First-principles data

MACE-MPA-0 (machine-learned potential) run on TaIrGe (P-43m) finished: bulk modulus = 168 GPa
PBEsol run on AgAu₅Sc₆ (#65) finished: bulk modulus = 111 GPa
MACE-MPA-0 (machine-learned potential) run on ordered Mn₃Si₀.₇₅Ge₀.₂₅ (#221) finished: bulk modulus = 149 GPa
PET-MAD-S 1.6 (machine-learned potential) run on Sn₂InAg₃ (#63) finished: bulk modulus = 55 GPa
PBEsol run on AlCoTi (#189) finished: bulk modulus = 164 GPa
PBEsol run on Rb₂TeSe₂ (#36) finished: bulk modulus = 19 GPa
PBEsol run on Nb2WMo (Fm-3m) finished: bulk modulus = 242 GPa
PET-OMat-S (machine-learned potential) run on ZnHg₄CdS₆ (#8) finished: bulk modulus = 52 GPa
PET-OMat-S (machine-learned potential) run on Sc₄SbTe₂S₂ (#12) finished: bulk modulus = 55 GPa
r²SCAN run on AuK₅O₂Te (#123) finished: bulk modulus = 25 GPa
r²SCAN run on Ga₂Ti₂Y₂B (#12) finished: bulk modulus = 86 GPa
MACE-MPA-0 (machine-learned potential) run on Sn₃Sc₄Y₂O₂ (#139) finished: bulk modulus = 82 GPa
PET-OMat-S (machine-learned potential) run on Ni₃PtCo₂ (#166) finished: bulk modulus = 197 GPa
PBEsol run on ZnTaTiC (#160) finished: bulk modulus = 160 GPa
SevenNet-0 (machine-learned potential) run on SrBa₅O₆ (#12) finished: bulk modulus = 67 GPa
SevenNet-0 (machine-learned potential) run on Al₃MnY₃Ge₂ (#189) finished: bulk modulus = 77 GPa
PET-OMat-S (machine-learned potential) run on Ru5Ni5IrCo (Imm2) finished: bulk modulus = 242 GPa
SevenNet-0 (machine-learned potential) run on Sr₃NaSb₂H (#71) finished: bulk modulus = 32 GPa
SevenNet-0 (machine-learned potential) run on Au₂Pd₆Zr (#12) finished: bulk modulus = 155 GPa
PBEsol run on SnAuSb (#216) finished: bulk modulus = 79 GPa
PET-MAD-S 1.6 (machine-learned potential) run on Sc8Sn2Se3S3 (C2/m) finished: bulk modulus = 74 GPa
MACE-MPA-0 (machine-learned potential) run on CoNb₃Hf₃Sb₂ (#189) finished: bulk modulus = 166 GPa
r2SCAN+D3(BJ) run on As₃PTe₆ (#8) finished: bulk modulus = 29 GPa
r²SCAN run on ZrInAgTe₃ (#11) finished: bulk modulus = 29 GPa
PET-OMAD-S (machine-learned potential) run on PbSnZn₄Te₈ (#38) finished: bulk modulus = 34 GPa
rVV10 run on InGaSeTe (P63mc) finished: bulk modulus = 27 GPa
PBEsol run on Ag₅Sc₄Mg (#123) finished: bulk modulus = 86 GPa
MACE-MPA-0 (machine-learned potential) run on Na₆OTe₂ (#164) finished: bulk modulus = 26 GPa
SevenNet-0 (machine-learned potential) run on Pt₆FeV₂ (#189) (remark: not the ground state) finished: bulk modulus = 222 GPa
PET-OMAD-S (machine-learned potential) run on In₂AuPt₁₁Sc₂ (#139) finished: bulk modulus = 186 GPa
LDA run on NaCsPo (#129) finished: bulk modulus = 18 GPa
PET-OMat-S (machine-learned potential) run on Au₂Zr₅HfN₂ (#139) finished: bulk modulus = 161 GPa